Computed values

formula & symmetry & system & method & result & observed \\
\hline
tin monosulfide (SnS) & P2₁/m, no. 11 & ε_biax = +1% in the (001) plane & r2SCAN+rVV10 & cell parameter a 4.296 angstrom; lattice parameter b 4.056 angstrom; unit-cell parameter c 5.946 angstrom; density 5.090 g/cm^3; mean nearest-neighbor separation 2.628 angstrom; shortest Sn–neighbor distance in the first coordination shell 2.628 angstrom & unstrained SnS (orthorhombic, Pnma): density 5.08 g/cm³ \\
Mg3BeZn2S6 & Cm & - & PET-OMAD-S (machine-learned potential) & K0 66 GPa & - \\
Mn3N & P6322 & -1.6% biaxial strain in the (10-10) plane & HSE & net magnetization 2.49 μB/atom & - \\
KOS₂V₂ & P4/mmm, no. 123 & - & GGA-PBEsol & electronic density of states near the Fermi level (within about 0.4 eV) 0.341 states/eV per atom; Voigt–Reuss–Hill shear modulus 36.89 GPa; E_Hill 93.15 GPa; highest Γ-point phonon frequency of the simulation cell 624.6 1/cm; largest local spin magnetic moment μ_spin 1.312 μ_B; ν (Hill average) 0.263 & - \\